r2SCAN on HSE06 geometries predicts that Ga on Hf's site next to a vacancy of O in HfZrO4 (Pc) (polar orthorhombic phase, Hf and Zr in alternate (001) planes, charge +2, spin 1/2, on the O site with 2 Hf and 1 Zr at a mean 2.11 Å, about C1 symmetry, nucleus: Zr with 7 O at 2.02 to 2.32 Å, 2.32 Å from the atom with the most spin) (remark: the isotropic part lacks core polarization; in a test radical the isotropic part was over 25% off the all-electron value) has an axial hyperfine parameter b of ⁹¹Zr (defined by A∥ = a + 2b) of 0.50 MHz. PBEsol on HSE06 geometries predicts that N on O's site next to Y on Zr's site in monoclinic ZrO2 (P21/c) (charge +3, spin 1/2, on the O site with 3 Zr at a mean 2.09 Å, about C1 symmetry, nucleus: Zr with 7 O at 2.02 to 2.35 Å, 3.15 Å from the atom with the most spin) (remark: the isotropic part lacks core polarization) has an axial hyperfine parameter b of ⁹¹Zr (defined by A∥ = a + 2b) of -2.73 MHz. PBEsol on HSE06 geometries gives a substitutional Zr impurity at the Hf site adjacent to a substitutional Nb impurity at the Hf site (Zr_Hf–Nb_Hf) in monoclinic hafnium dioxide (P21/c, #14) (charge 0, spin 1/2, about C1 symmetry, nucleus: Zr with 7 O at 2.04 to 2.27 Å, part of the defect, 3.92 Å from the atom with the most spin) (remark: hardly checked against measurements for such a metal; the isotropic part lacks core polarization) an axial hyperfine parameter b of ⁹¹Zr (defined by A∥ = a + 2b) of -0.89 MHz. DD-PBE0 on HSE06 geometries predicts that a substitutional Zr impurity at the La site adjacent to a substitutional N impurity at the O site (Zr_La–N_O) in hexagonal lanthanum(III) oxide (P-3m1, #164) (charge +3, spin 1/2, on the O site with 4 La at a mean 2.39 Å, about C1 symmetry, nucleus: Zr with 5 O at 2.08 to 2.17 Å and 1 N at 2.25 Å, part of the defect, 2.25 Å from the atom with the most spin) (remark: the isotropic part lacks core polarization) has an axial hyperfine parameter b of ⁹¹Zr (defined by A∥ = a + 2b) of -1.73 MHz. DD-PBE0 on HSE06 geometries gives a substitutional Zr impurity at the Ga site adjacent to a substitutional Fe impurity at the Ga site (Zr_Ga–Fe_Ga) in β-gallia (charge +1, spin 5/2, on the Ga site with 6 O at a mean 2.00 Å and the Ga site with 6 O at a mean 2.00 Å, about C1 symmetry, nucleus: Zr with 6 O at 2.01 to 2.17 Å, part of the defect, 3.13 Å from the atom with the most spin) (remark: hardly checked against measurements for such a metal; the isotropic part lacks core polarization) an axial hyperfine parameter b of ⁹¹Zr (defined by A∥ = a + 2b) of -0.21 MHz.